DFT results

excess carbon atom in a-W2C, single cell, lowest-energy configuration, local environment W (2.07, 2.14, 2.14, 2.15, 2.20, 2.21 Å) by r2SCAN (remark: a learned potential made the glass) → carbon vibrational wavenumber in the fixed host (lowest of three modes) 546 cm-1, rigid-host ν_vib(C) for the middle of the three modes 660 cm-1, C vibrational frequency (frozen host, highest of three modes) 711 cm-1